Simulation summary

Compound; Symmetry; Case; Functional; Remark; Lowest stable charge state [e]
ordered Mg0.75Cd0.25Te; P-43m, no. 215; arsenic-for-magnesium substitution (As_Mg), alloy with ordered site occupancies; DD-RSH-CAM; "a charge may not be stable; a further charge may be stable"; -3